Simulation summary

CuSi2P3 (space group Imm2) (-1% biaxial strain in the (100) plane) was studied in r2SCAN, where its strain-induced change in total energy equals 2.621 meV/atom and its mean biaxial stress (tension positive) equals -2.256 GPa. Within PBEsol, ZnTe (zinc telluride) (space group P6422) (+2.4% biaxial strain in the (11-20) plane) is found to have a strain-induced change in total energy of 8.688 meV/atom and a mean biaxial stress (tension positive) of 2.361 GPa. Ga3AlP2As2 (space group R3m) (+3% biaxial strain in the (11-20) plane, other dimensions held) was studied in GFN1-xTB (tight binding), where its strain-induced change in total energy equals 18.16 meV/atom and its mean biaxial stress (tension positive) equals 3.971 GPa. Within PET-MAD-S 1.6+D3(BJ) (machine-learned potential), K3GeSe3 (space group C2/m) (-2.4% biaxial strain in the (010) plane) is found to have a strain-induced change in total energy of 5.709 meV/atom and a mean biaxial stress (tension positive) of -1.288 GPa. NaAg4Br5 (space group I4/mmm) (+1.6% biaxial strain in the (001) plane) was studied in r2SCAN, where its strain-induced change in total energy equals 2.209 meV/atom and its mean biaxial stress (tension positive) equals 0.859 GPa. CuPbAsO4 (space group P-1) (+1.5% biaxial strain in the (001) plane, other dimensions held) was studied in PBEsol, where its strain-induced change in total energy equals 2.113 meV/atom and its mean biaxial stress (tension positive) equals 1.423 GPa. Within r2SCAN, Ga5AlP2As4 (space group R3) (+3.6% uniaxial strain along [1-100]) is found to have a strain-induced change in total energy of 10.81 meV/atom and an axial stress under uniaxial loading (tensile positive) of 4.291 GPa. Mg2V2O7 (magnesium pyrovanadate) (space group P-1) (-3% biaxial strain in the (010) plane, other dimensions held) was studied in r2SCAN, where its strain-induced change in total energy equals 15.04 meV/atom and its mean biaxial stress (tension positive) equals -6.753 GPa. Within PET-OMAD-S+D3(BJ) (machine-learned potential), CdI2-type silicon(IV) sulfide (+1% uniaxial strain along [11-20]) is found to have a strain-induced change in total energy of 0.989 meV/atom and an axial stress under uniaxial loading (tensile positive) of 1.900 GPa. Be2Hg2ZnS5 (space group I-4m2) (-3.6% uniaxial strain along [110], other dimensions held) was studied in r2SCAN, where its strain-induced change in total energy equals 8.164 meV/atom and its axial stress under uniaxial loading (tensile positive) equals -3.771 GPa. zinc blende ZnSe (space group F-43m) (+3% uniaxial strain along [001]) was studied in r2SCAN+D3(BJ)-ATM, where its strain-induced change in total energy equals 3.318 meV/atom and its axial stress under uniaxial loading (tensile positive) equals 1.636 GPa. Ag8Al (space group I4/mmm) (+1.5% biaxial strain in the (110) plane) was studied in GFN1-xTB (tight binding), where its strain-induced change in total energy equals 0.879 meV/atom and its mean biaxial stress (tension positive) equals 0.601 GPa. Within PBEsol, Ge2SiN4 (space group Imma) (-1.5% biaxial strain in the (001) plane) is found to have a strain-induced change in total energy of 6.158 meV/atom and a mean biaxial stress (tension positive) of -7.176 GPa. Within r2SCAN+D3(BJ), WMoS4 (space group P-6m2) (+3% biaxial strain in the (0001) plane) is found to have a strain-induced change in total energy of 28.24 meV/atom and a mean biaxial stress (tension positive) of 8.177 GPa. GaGeTe (gallium germanium telluride) (space group C2/m) (+0.75% uniaxial strain along [100]) was studied in r2SCAN+rVV10, where its strain-induced change in total energy equals 0.433 meV/atom and its axial stress under uniaxial loading (tensile positive) equals 0.670 GPa. Within PET-MAD-S 1.6 (machine-learned potential), AlInGa2As3Sb (space group Amm2) (+4.5% biaxial strain in the (001) plane, other dimensions held) is found to have a strain-induced change in total energy of 38.49 meV/atom and a mean biaxial stress (tension positive) of 4.877 GPa.